Calculated properties

r2SCAN meta-GGA predicts that MgHfIrPt (I-4m2) (remark: metallic, and in good metals electrons carry most of the heat) has a bulk/shear modulus ratio of 2.22, a compressional wave velocity of 4.50 km s⁻¹, a transverse sound velocity of 2.39 km s⁻¹, a mean sound velocity vm of 2.67 km s⁻¹, a Debye temperature (ΘD) of 313 K and a minimum lattice thermal conductivity of 0.80 W/m·K.

r2SCAN meta-GGA predicts that MgMnB4 (Cmmm) has a Mn quadrupolar coupling magnitude of 35.1 MHz and a position of the highest-frequency peak in the manganese NQR spectrum of 10.4 MHz.